{"formula": "amorphous In-Ga-Zn oxide (In:Ga:Zn = 1:3:6)", "case": "Zn atom (bonded to 4 O and 1 H; to 4 O without the defect; 1.77 Å from the defect) at interstitial H (charge -1; as H on metal; nearest metals Ga at 1.7 Å, Zn at 1.8 Å, Ga at 2.2 Å, Ga at 2.6 Å and In at 3.5 Å)", "xc": "LAK on r2SCAN geometries", "remark": "such values missed their lab check; a learned potential made the glass; usually not the lowest form at this charge", "⁶⁷Zn NQCC (C_Q) [MHz]": 23.5}
{"formula": "metallic silver", "sg": "#225", "case": "atomic sulfur adsorbed on the (111) surface, unreconstructed, with the B step (close-packed, with a triangular microfacet), on the vicinal (332) surface with terraces 13.2 Å wide, one S per 8.6 Å of step, with S at the step, bonded to 1 Ag of the step's foot, 2 Ag of the step's edge and 2 Ag of the terrace", "xc": "DFT (PBEsol)", "remark": "converged only to about 0.04 eV", "work-function shift Δφ with respect to the clean surface [eV]": 0.16}
{"formula": "the first transition state in the aqueous cleavage of the B-O bond of [B(OH)3-OSiH3]⁻ (a cluster model of borosilicate glass) by water (helped by H3PO4)", "case": "3 further explicit waters, etchant at 1 mol/L, dissociative path; at this point: B-O breaks and 2 H transfers", "xc": "ωB97M-V/SMD//B3LYP-D4", "WBI of the B–O bond to the leaving group": 0.56, "charge of the central B in Knizia's intrinsic atomic orbital scheme [e]": 0.88, "IAO charge q(O) of the leaving atom [e]": -0.83}
{"formula": "bare W(110)", "case": "MoOCl4 adsorbed on a full inhibitor layer of (dimethylamino)trimethylsilane (bound by SiMe3(NMe2) → SiC5H14N* + ½ H2; 2.0 per nm²), 1.48 nm² cell", "xc": "transition-state theory on optB88-vdW//r2SCAN+rVV10", "remark": "not checked against measurements; the inhibitors move aside, over an unknown barrier; with estimated vibrations", "Arrhenius activation energy of molecular desorption at 400 °C [eV]": 4.04, "log10 of the rate coefficient for molecular desorption in s⁻¹ at 250 °C": -21.0, "log10 of the rate coefficient for molecular desorption in s⁻¹ at 400 °C": -12.3, "log10 of the rate coefficient for molecular desorption in s⁻¹ at 550 °C": -6.8}